DFT results

At the r²SCAN level, SrPdAl (#62) shows a minimum palladium–aluminum bond distance d_min of 2.58 Å and a minimum strontium–palladium bond distance d_min of 3.12 Å.
According to r²SCAN+U, K2Mn(SeO3)2 (#166) has a minimum selenium–oxygen bond distance d_min of 1.70 Å, a minimum manganese–oxygen bond distance d_min of 2.22 Å and a minimum potassium–oxygen bond distance d_min of 2.79 Å.